compound  space group  case  functional  remark  EA [eV]
monoclinic Mo1 S2 Se2 W1  Cm  2D sheet, 2 layers  optB88-vdW  doubtful  4.3